Computed values

With RPBE on r2SCAN+rVV10 geometries, we obtain for one Sn adatom on free-standing 1L 1H-MoS2 with one substitutional Nb (Nb_Mo) (remark: the same calculation in r2SCAN+rVV10 missed its lab check) an adsorption energy at the most stable site, relative to the isolated atom (positive = bound) of 2.01 eV, a saddle-point energy for passing through, measured from the free-atom limit of 4.97 eV, a lowest-energy-site energy with respect to an adatom on the pristine monolayer of -1.38 eV and an energy change from an adatom on the pristine sheet to the transition state for crossing the sheet of 5.60 eV.